We ran ωB97M-V//ωB97X-D3(BJ) on the OAc⁻ + SiF3 fragmentation channel of gas-phase SiF3(OAc)⁻ (remark: not checked against measurements) and found that its dissociation energy D_0 is 2.60 eV.
We ran r2SCAN on HSE06 geometries on B_Ge in alpha-quartz germania (P3_121) (charge +1, spin 1, about C1 symmetry, nucleus: Ge with 4 O at 1.72 to 1.83 Å, 4.13 Å from the atom with the most spin) (remark: a lower, rearranged state exists; the isotropic part lacks core polarization) and found that its ⁷³Ge Fermi contact hyperfine interaction is 7.01 MHz and its anisotropic ⁷³Ge hyperfine coupling constant b (A∥ = a + 2b) is -0.11 MHz.
We ran ωB97M-V/SMD//B3LYP-D4 on H3PO4-assisted hydrolysis of the Si–N bond in SiH(NH2)2-NHSiH3 (a cluster model of H-rich nitride or polysilazane) in aqueous solution (1 M etchant, 3 more waters treated explicitly, associative channel) (remark: this method missed its lab check) and found that its Gibbs free energy of association of the separated reactants into the reactant complex at 25 °C is -2.3 kJ/mol, its Gibbs free energy change at 25 °C from the separated reactants to transition state 1 (Si-O bond-forming step) is 4.4 kJ/mol, its Gibbs free energy of the first intermediate (adduct) relative to the separated reactants at 25 °C is -29.9 kJ/mol, its Gibbs free energy change from the isolated reactants to the second transition state (involving 2 H transfers) at 25 °C is -2.7 kJ/mol, its Gibbs free energy of the second intermediate (adduct) relative to the separated reactants at 25 °C is -67.5 kJ/mol and its Gibbs free energy of TS3 (Si-O bond formation) relative to the separated reactants at 25 °C is -28.0 kJ/mol.
We ran r2SCAN+rVV10 on r2SCAN geometries on the recoil ejection of Cl from the surface of Si(111), with one H on each top Si atom, then modified (added HCl: 2.6 per nm²) (kick along the outward normal to the Cl atom, which has 1 Cl-Si bond to the surface and is outermost, 1.15 nm² cell at 0 K) (remark: the same calculation in r2SCAN missed its lab check on differences between elements' cohesive energies) and found that its unrelaxed binding energy of Cl (cost of removal as a neutral atom, all atoms fixed) is 4.53 eV.
When Mg on free-standing 1L h-BN with a V_B whose 3 under-coordinated rim atoms are replaced by O (at its final position after adsorption) is calculated with r2SCAN+rVV10 (remark: this method missed its lab check), the d_⊥ from the sheet mid-plane is 3.03 Å.
We ran rev-vdW-DF2 on gaseous Al(CH2tBu)2(acac) (CH2tBu has SMILES CC(C)(C)[CH2-]) (from the crystal with space group P-1, 2 formula units per primitive cell, hypothetical packing copied from the In analogue) and found that its dipole moment is 4.59 D, its d_avg(Al–O) is 1.858 Å and its d_avg(Al–C) is 1.979 Å.
We ran LAK ΔSCF on r2SCAN geometries on an O atom (neighbours Zn at 1.96 Å (which has 4 O), Zn at 2.02 Å (4 O), Zn at 2.06 Å (4 O), In at 2.22 Å (5 O)) in amorphous InGaZnO4 cooled from the melt at 270 K/ps (quenched sample no. 6, free of defects) (remark: not checked against measurements; a learned potential made the glass) and found that its O 1s BE shift vs. mean O BE of the defect-free film is 0.12 eV.
We ran HISS on a-InGaZnO (In:Ga:Zn = 2:2:1) with one O atom replaced by N (O site, d(Ga–O) = 1.83, 1.99 Å and d(In–O) = 2.14 Å in the defect-free cell) (remark: a learned potential made the glass; not checked against measurements, and a related check on crystals missed; a single hole may be bound too weakly; one site in one model) and found that its defect correlation energy U_eff is 1.16 eV.
When Sb_S in 2H-tungsten disulphide (atoms exchanged with reservoirs of the pure elements) is calculated with r2SCAN+rVV10 with HSE06 band edges (remark: not converged with the cell's size; not checked against measurements), the ΔH_f (E_F = E_VBM + E_g/2) is 2.36 eV and the favoured charge state with the Fermi energy at the middle of the band gap is -1 e.
We ran RPBE on rescaled r2SCAN geometries on a freestanding 0.68-nm-thick (110)-oriented thin film of cubic iridium (Fm-3m) (5 atomic layers thick, top surface covered by an ordered fluorine overlayer at 9.5 atoms nm⁻²) (remark: functionals differ widely on its moments) and found that its max. site magnetic moment is 0.00 μ_B.
When W on Si's site in TiSi2 (Fddd) is calculated with r²SCAN (remark: not checked against measurements), the E_sol(W), μ_W = E_bulk(W), μ_Si = E_bulk(Si) is 1.97 eV.
When Ru_i in gallium(III) arsenide (charge +2, atom: Ga with 4 As at 2.40 to 2.50 Å and 1 Ru at 2.61 Å, 2.6 Å from the defect) is calculated with HSE06 ΔSCF on r2SCAN geometries (remark: such values missed their lab check, which had only other elements; one k-point can split like atoms by about 0.3 eV), the Ga 2p core-level shift (CLS) referenced to the ideal bulk crystal is 0.69 eV.
When the gas-phase dissociation SiCl3(acac)⁺ (in loosely held pieces) → SiCl2(acac)⁺ + Cl (acac: acetylacetonato) is calculated with ωB97M-V//ωB97X-D3(BJ) (remark: not checked against measurements), the dissociation energy D_0 is 0.14 eV.
When the P-decorated Σ9 (221)[1-10] symmetric tilt grain boundary in bcc Mo (occupying Mo lattice sites, 1.12 solutes per nm²) is calculated with PBEsol + Landauer transport (remark: the same calculation in r2SCAN missed its lab check on pure metals' clean boundaries; may not be converged), the impurity-induced excess boundary resistance (resistance × area) is -0.031 fΩ m², the specific resistance (resistance × area) is 0.814 fΩ m², the 1 − T̄ (T̄ = mean electron transmission probability) is 50.2 % and the area-normalised Landauer conductance, G/A is 0.6165 ×10¹⁵ S/m².
When the gas-phase DEA channel In(allyl) + e⁻ → allyl⁻ + In is calculated with PBE0-D3(BJ)//ωB97X-D3(BJ) (remark: not checked against measurements; a structure keeps a stray imaginary mode), the E_th (thermochemical, 0 K) is 1.45 eV.
We ran rev-vdW-DF2 on atomic fluorine adsorbed as a layer on Si-terminated TaSi2(10-12) (lateral cell area: 1.53 nm²) (remark: the surface itself rearranges) and found that its work function at a coverage of 9.8 per nm² is 6.11 eV, its Bader net charge per adsorbed species (mean) at 9.8/nm² is -0.85 e, its work function at a coverage of 11.8 per nm² is 6.13 eV and its Bader net charge per adsorbed species (mean) at 11.8/nm² is -0.84 e.
When a free-standing (110) film of 8 cation layers cut from polar orthorhombic (Pca21) Hf0.5Zr0.5O2 (polar axis c, Hf and Zr in alternate planes, with 5 H2O taken up on each face per 37 Å² cell) is calculated with one-shot HSE06 on r2SCAN+rVV10 orbitals and geometries (remark: the same calculation in r2SCAN+rVV10 missed its lab check), the surface energy γ (mean of both faces, relative to the crystal and free H2O at 0 K) is -0.69 J m⁻² and the adsorption energy per H2O relative to the bare film (negative if favorable) is -1.050 eV.
When an In atom (bonded to 6 O at 2.11 to 2.29 Å) in amorphous In-Ga oxide (In:Ga = 1:1) (defect-free, quenched sample 4) is calculated with LAK on r2SCAN geometries (remark: such values missed their lab check, which had only other elements; a learned potential made the glass; the sign means little, as η is near 1), the ¹¹⁵In NQCC (C_Q) is -172 MHz.
When CO adsorbed on W(110) (lateral cell area: 1.14 nm²) is calculated with rev-vdW-DF2, the work function at a coverage of 0.9 per nm² is 5.18 eV, the Bader net charge per adsorbed species (mean) at 0.9/nm² is -1.06 e, the work function at a coverage of 3.5 per nm² is 5.58 eV, the Bader net charge per adsorbed species (mean) at 3.5/nm² is -1.09 e, the work function at a coverage of 5.3 per nm² is 5.96 eV and the Bader net charge per adsorbed species (mean) at 5.3/nm² is -0.72 e.
When the reaction SiH2* → SiH* + H* (decomposition of an adsorbed fragment; the group's H moves to a surface Ge atom that is bonded to its site) bridging neighbouring atoms of two dimers in one row (Ge and Ge) on otherwise clean Ge(001)-2×1, strained by +1.5% in its plane (2.64 nm² cell) is calculated with r2SCAN+rVV10, the transition-state interatomic distance of the H–Ge bond made in the reaction is 1.65 Å, the d(Si–H) at the TS (bond cleaved) is 2.13 Å and the lower bound on the size of the imaginary frequency along the reaction coordinate at the TS is 530 1/cm.
We ran binary-encounter-Bethe (BEB) theory on Hartree-Fock orbitals with an ωB97M-V threshold on gaseous GeHEt2 (name: diethylhydridogermanium) (remark: not checked against measurements) and found that its total electron impact ionisation cross-section at 50 eV is 14.6 Å², its total electron impact ionisation cross-section at 70 eV is 15.2 Å², its total electron impact ionisation cross-section at 100 eV is 14.5 Å², its total electron impact ionisation cross-section at 200 eV is 11.2 Å², its total electron impact ionisation cross-section at 500 eV is 6.41 Å² and its total electron impact ionisation cross-section at 1000 eV is 3.84 Å².
When the gas-phase ion-pair formation e⁻ + GaMe2(NHMe) → GaMe(NHMe)⁺ + CH3⁻ + e⁻ is calculated with CCSD(T)//ωB97X-D3(BJ) (remark: not checked against measurements), the E_th (thermochemical, 0 K) is 9.46 eV.
When the gas-phase dissociative ionization e⁻ + P(O)H → PO + H⁺ + 2 e⁻ is calculated with PBE0-D3(BJ)//ωB97X-D3(BJ) (remark: not checked against measurements), the E_th (thermochemical, 0 K) is 16.32 eV.
When Si–N bond scission by water in the aqueous phase for silicon oxynitride modeled as the Si(OSiH3)2(NH2)-NHSiH3 cluster (neat H₂O, associative path, 3 added explicit H₂O) is calculated with r2SCAN-D4/SMD//B3LYP-D4 (remark: this method missed its lab check; in ωB97M-V/SMD it lies below a neighboring minimum, so is no barrier from that side), the G_rel of the 3rd TS (Si-N bond-breaking step, T = 25 °C, zero at isolated reactants) is 9.8 kJ/mol.